First-principles data

Crystal  Space group  System  Functional  Result
4H-SiC  P63mc  interstitial C next to interstitial N, 4H polytype, charge -1, C1 symmetry, local vibrational mode: the 3rd highest of 7  r2SCAN  fraction of the mode's kinetic energy on a C atom 1.45 Å from the defect's N atom 0.56; proportion of the vibrational mode's kinetic energy localised on the nitrogen of the defect 0.23; proportion of the vibrational mode's kinetic energy localised on the carbon of the defect 0.07; fraction of the mode's kinetic energy on a Si atom 1.65 Å from the defect's N atom 0.03; proportion of the vibrational mode's kinetic energy localised on one carbon atom 1.51 Å from the defect's carbon 0.03; vibration angle of the defect's N atom with respect to the c-axis 68 deg
α-quartz silica  #154  Li at an interstitial site next to O-site C, charge -1, C1 symmetry, local vibrational mode: the only one, in a phonon gap  r2SCAN  proportion of the vibrational mode's kinetic energy localised on the carbon of the defect 0.49; fraction of the mode's kinetic energy on a Si atom 1.77 Å from the defect's C atom 0.07; higher of the kinetic energy distribution (KED) fractions for the 2 silicon atoms 1.75 Å from the defect's carbon 0.05; lesser of the fractional contributions to the mode kinetic energy from the 2 Si neighbours 1.75 Å away from the C of the defect 0.02; vibration angle of the defect's C atom with respect to the c-axis 57 deg
diamond cubic Si  Fd-3m  B on Si's site, charge -1, Td symmetry, local vibrational mode: the only one, 3-fold degenerate  r2SCAN  proportion of the vibrational mode's kinetic energy localised on the boron of the defect 0.79; largest single-atom fractional contribution to the mode kinetic energy among the 3 Si neighbors 2.08 Å away from the B of the defect 0.05; fraction of the mode's kinetic energy on a Si atom 2.08 Å from the defect's B atom (2nd largest fraction among 3 such atoms) 0.05; fraction of the mode's kinetic energy on a Si atom 2.09 Å from the defect's B atom 0.05; kinetic energy fraction of the mode localised on the 3rd largest contributor of the 3 Si neighbours at 2.08 Å from the defect B 0.05
ferroelectric orthorhombic hafnium oxide  -  H at an interstitial site next to H at an interstitial site, charge 0, C1 symmetry, local vibrational mode: the 3rd highest of 4, mainly a rattling of the whole H2 molecule  r2SCAN  fractional contribution of one of the defect's two hydrogen atoms to the kinetic energy of the mode 0.50; E_kin(atom)/E_kin(mode) for the other of the two H atoms in the defect 0.41